bare W(110), reaction Mo(NMe2)4 → Mo(NMe2)3* + NMe2* (Mo(NMe2)4 = tetrakis(dimethylamido)molybdenum) at a full inhibitor layer of butanethiol (bound by BuSH → C4H9S* + ½ H2; 6.1 per nm²), less one molecule per cell,, 1.48 nm² cell, gas at 10 Pa by transition-state theory on optB88-vdW//r2SCAN+rVV10 (remark: not checked against measurements; from a constrained structure, not a true saddle; its electronic state is in doubt; the reference layer relaxed to a lower form; with estimated vibrations) => log10 of the surface reaction rate constant relative to the adsorbed state, k in s⁻¹, T = 250 °C -57.5